Calculated properties

compound & space group & case & method & result \\
\hline
Au2Tm & I4/mmm & - & PBEsol, harmonic & mean force constant of Au by PBEsol 84 N/m \\
GaTlAs2 & Pmc2_1 & temperature: 300, doping: 20 & r2SCAN & two-signed Seebeck coefficient at 300 K -43 μV/K \\
CdTl2As2Te5 & P3m1 & - & r2SCAN & energy of formation -0.2 eV per atom \\
MoHf2Ge2 & P4/mbm & element: Ge & a learned potential, harmonic, on a structure that the potential relaxed and DFT didn't & lowest optical phonon at Γ (negative if imaginary) by a learned potential 59 cm⁻¹; highest phonon at Γ without the LO shift by a learned potential 283 cm⁻¹; lowest phonon among the waves that double the cell (negative if imaginary) by a learned potential 60 cm⁻¹; most imaginary phonon (negative, or 0 if there is none) by a learned potential 0 cm⁻¹; top of the phonon spectrum by a learned potential 293 cm⁻¹; mean phonon frequency by a learned potential 172 cm⁻¹ \\
Ga3Pd2Li & P-3m1 & - & r2SCAN & energy of formation -0.5 eV per atom \\
Be5Hf & P6/mmm & - & r2SCAN & phonon-limited resistivity at 300 K along the best direction in r2SCAN 26.64 μΩ cm; ratio of the highest to the lowest resistivity by direction in r2SCAN 1.01; phonon-limited resistivity at 77 K by Ziman's formula 3.31 μΩ cm; rise of the phonon-limited resistivity with temperature at 300 K in r2SCAN 0.44 % per K; Drude lifetime of the electrons at 300 K in r2SCAN 12.4 fs; plasma energy in r2SCAN 3.84 eV \\
LiYPt2As2 & P63/mmc & - & PBEsol & logarithmic mean energy of the phonons that couple 10.1 meV; London penetration depth without defects 53 nm; coherence length without defects 221 nm; spread of the superconducting gap over the Fermi surface 67 %; product of λ and the phonons' mean square energy 123 meV² \\
yttrium(III) carbonate & Cm & - & HSE06 & electronic permittivity 2.83; lowest optical vibration at Γ 83 cm⁻¹; highest vibration at Γ, with the longitudinal shift 1662 cm⁻¹ \\